Simulation summary

1. CaBe2Ge2-type YIr2Si2: r2SCAN, for its lowest face specific surface energy 1.75 J m-2, workfunction ϕ 4.33 eV
2. Ru(10-10)/monolayer MoTe2 contact: r2SCAN+rVV10 work per unit area to rigidly separate the interface 1.82 J m-2, height of the monolayer above the substrate surface 2.24 angstrom, work function Φ of the contact 4.83 eV, ΔE_vac on adding the sheet -0.457 eV